First-principles data

Compound & System & Method & Remark & Result \\
\hline
hexagonal HfB$_2$(0001)/trigonal CaCd$_2$Sb$_2$(0001) contact & - & r2SCAN+rVV10 with HSE06 band edges & this method failed a lab check: a barrier's change between two metals on one substrate & barrier height Φ$_{Bn}$ 0.45 eV; barrier height Φ$_{Bp}$ 0.13 eV \\
largely disordered CdLa/ZrO$_2$ & - & r2SCAN & a learned potential made the glass; this method failed its lab check & effective metal work function 3.477 eV \\
Ga$_{0.6}$La$_{0.4}$O$_{1.5}$ on top of GaN & - & r2SCAN with hybrid band edges & a learned potential made the glass & valence band discontinuity ΔE$_v$ (positive if higher in the semiconductor) 0.86 eV \\
Fm-3m TiN(100) on I-42d CdSiAs2(101) & - & r2SCAN+rVV10 with HSE06 band edges & this method failed a lab check: a barrier's change between two metals on one substrate & barrier height Φ$_{Bn}$ 0.61 eV; barrier height Φ$_{Bp}$ 0.85 eV \\
hexagonal Nb$_3$Se$_4$(11$\bar{2}$0) covered by orthorhombic PtGe(011) & - & r2SCAN+rVV10 & - & work of separation per unit area 0.86 J m-2; shortest film–substrate distance 2.48 Å; work function difference (film minus the substrate) 0.15 eV \\
monolayer PdS2 on 1T-TaSe2 & - & r2SCAN+rVV10 with HSE06 band edges & this method failed a lab check: a barrier's change between two contacts, against spectra & barrier height Φ$_{Bn}$ 1.067 eV; barrier height Φ$_{Bp}$ 1.17 eV \\
tetragonal Ca$_2$ZnN$_2$(001) covered by trigonal SrSb$_2$O$_6$(10$\bar{1}$2) & - & r2SCAN+rVV10 & - & work of separation per unit area 1.25 J m-2; shortest film–substrate distance 2.01 Å; potential step due to the interface dipole 2.62 eV \\
crystalline Cu$_3$Mo/ZrO$_2$, with 7 O/nm² at the interface & - & r2SCAN & a learned potential made the glass; this method failed its lab check & effective metal work function 4.598 eV \\
ErPt3 on AlN(10-10) & - & r2SCAN & - & interfacial energy γ 1.64 J m-2 \\
Ti$_3$Sb contact to ZnTe(110) & - & r2SCAN with HSE06 band edges & this method failed its lab check & barrier height Φ$_{Bn}$ 1.00 eV; barrier height Φ$_{Bp}$ 0.95 eV \\
La$_5$Si$_3$ contact to Si(100), with segregated Zn & - & r2SCAN & - & interfacial energy γ 0.07 J m-2 \\
Pt$_2$Si contact to Si(110), with segregated Se & - & r2SCAN & - & interfacial energy γ 0.49 J m-2 \\
H in an interstitial position at the interface of a C54-phase TiSi$_2$(311) film with Si(111) & 1.3×10¹⁴ atoms/cm² & HSE06 & the contact is strongly strained; an idealized interface; the same calculation in r2SCAN failed its lab check & segregation energy from bulk Si -1.56 eV; segregation energy from bulk C54-TiSi$_2$ -0.24 eV; partition energy between C54-TiSi$_2$ and Si (E in C54-TiSi$_2$ minus E in Si) -1.31 eV \\
orthorhombic NaMgF$_3$(001) covered by hexagonal WN(0001) & - & r2SCAN+rVV10 & this method failed a lab check: work of separation & work of separation per unit area 0.93 J m-2 \\
MoIr$_3$ contact to InGaAs$_2$(110) & - & r2SCAN with HSE06 band edges & this method failed its lab check & barrier height Φ$_{Bn}$ -0.48 eV; barrier height Φ$_{Bp}$ 1.00 eV \\
Zn0.75Cd0.25S0.5Se0.5/GaAs on GaAs(110) & - & HSE06+SOC & this method failed a lab check: barrier for electrons & conduction band discontinuity ΔE$_c$ (positive if higher in the second layer) 0.137 eV \\
AlN on top of Ga$_2$AsP & - & r2SCAN with hybrid band edges & a learned potential made the glass; this method failed its lab check & conduction band discontinuity ΔE$_c$ (positive if higher in the insulator) 0.539 eV; valence band discontinuity ΔE$_v$ (positive if higher in the semiconductor) 1.284 eV \\
monoclinic TiS$_3$(10$\bar{1}$)/cubic ThNiSn(110) heterostructure & - & r2SCAN+rVV10 with HSE06 band edges & - & valence band discontinuity ΔE$_v$ (positive if higher in the film) -0.59 eV; conduction band discontinuity ΔE$_c$ (positive if higher in the film) 0.27 eV \\
orthorhombic Cu$_2$HgSiS$_4$(010)/cubic Cs$_2$ZrCl$_6$(111) heterostructure & - & r2SCAN+rVV10 with HSE06 band edges & - & valence band discontinuity ΔE$_v$ (positive if higher in the film) 2.02 eV; conduction band discontinuity ΔE$_c$ (positive if higher in the film) -1.27 eV \\
hexagonal TaB$_2$(10$\bar{1}$1)/rhombohedral CuAlO$_2$(01$\bar{1}$2) contact & - & r2SCAN+rVV10 with HSE06 band edges & this method failed a lab check: a barrier's change between two metals on one substrate & barrier height Φ$_{Bn}$ 1.43 eV; barrier height Φ$_{Bp}$ 2.07 eV \\
In0.375Al0.625As/GaP0.4375Sb0.5625 on In0.375Al0.625As(001) & - & HSE06+SOC & - & conduction band discontinuity ΔE$_c$ (positive if higher in the second layer) 0.087 eV; valence band discontinuity ΔE$_v$ (positive if higher in the first layer) -0.686 eV; calculated energy gap of the first layer 1.727 eV; calculated energy gap of the second layer 1.127 eV \\
P63/mmc Zr2InN(0001) on P63mc CdSe(0001)A & - & r2SCAN+rVV10 with HSE06 band edges & this method failed a lab check: a barrier's change between two metals on one substrate & barrier height Φ$_{Bn}$ -0.30 eV; barrier height Φ$_{Bp}$ 1.75 eV \\
Al$_{0.375}$Ga$_{0.625}$As$_{0.4375}$P$_{0.5625}$/In$_{0.1875}$Al$_{0.8125}$As$_{0.875}$P$_{0.125}$ interface, pseudomorphic on GaAs(001) & - & HSE06+SOC & - & conduction band discontinuity ΔE$_c$ (positive if higher in the second layer) -0.013 eV; valence band discontinuity ΔE$_v$ (positive if higher in the first layer) 0.066 eV; calculated energy gap of the first layer 1.834 eV; calculated energy gap of the second layer 1.887 eV \\
Si(001)/TiN(001) heterointerface with Sb atoms occupying Si sites & 1.35×10¹⁴ atoms/cm² & r2SCAN & a nearly equal site gives another shift; a lone dopant may differ; an idealized interface; this method failed its lab check & change in n-type Schottky barrier height (doped − undoped) 0.17 eV \\
RuAl(110) on MoO2(100) (tugarinovite structure) & - & r2SCAN+rVV10 & - & equilibrium interfacial distance d$_0$ 1.68 Å \\
TaSi$_2$ contact to F-terminated diamond(100) & - & r2SCAN with HSE06 band edges & this method failed its lab check & barrier height Φ$_{Bn}$ 1.24 eV; barrier height Φ$_{Bp}$ 4.05 eV \\
trigonal BaMg$_2$P$_2$(0001) covered by tetragonal BaHBr(001) & - & r2SCAN+rVV10 & - & work of separation per unit area 0.28 J m-2; shortest film–substrate distance 2.85 Å; potential step due to the interface dipole -0.10 eV \\
tetragonal ZrO$_2$(101) covered by cubic NiMnSb(111) & - & r2SCAN+rVV10 & this method failed a lab check: work of separation & work of separation per unit area 1.37 J m-2 \\
rhombohedral NaRhO$_2$(10$\bar{1}$4) covered by cubic ScAl$_3$(100) & - & r2SCAN+rVV10 & this method failed a lab check: work of separation & work of separation per unit area 2.48 J m-2 \\
tetragonal AlInP$_2$(001) [zincblende (100)]/cubic AlAs(100) heterostructure, lattice match 2 & - & r2SCAN+rVV10 with HSE06 band edges & not checked against measurements & valence band discontinuity ΔE$_v$ (positive if higher in the film) -0.12 eV; conduction band discontinuity ΔE$_c$ (positive if higher in the film) 0.08 eV \\
Al$_2$Ca$_2$O$_5$ on top of 4H-SiC & - & r2SCAN with hybrid band edges & a learned potential made the glass; this method failed a lab check: barrier for electrons & conduction band discontinuity ΔE$_c$ (positive if higher in the insulator) 1.033 eV \\
La(001) on TiN(110) (rock salt structure) & - & r2SCAN+rVV10 & - & interface separation energy 2.99 J m-2; work of adhesion (lesser of the work of separation and twice the metal surface energy) 1.68 J m-2; contact angle 0 degrees; equilibrium interfacial distance d$_0$ 2.02 Å \\